Ag at the Σ7 (21-30)[0001] STGB in hcp Ru, 1.64 solutes per nm² of boundary by RPBE (remark: the same calculation in r2SCAN missed its lab check) => segregation energy at the most favorable segregation site, referenced to the lowest-energy bulk Ru site (negative means segregation is favorable) -1.47 eV